compound & case & method & remark & configuration coordinate displacement ΔQ for the +2/+1 transition [amu^½ Å] & peak atomic displacement for the +2/+1 charge-state pair [angstrom] \\
\hline
baddeleyite-type hafnium oxide & Mn_{Hf} center, total spin moment of 5 μB in the +2 charge state and 4 μB in the +1 charge state & DD-r2SCAN & the spin is unsure & 3.38 & 0.17 \\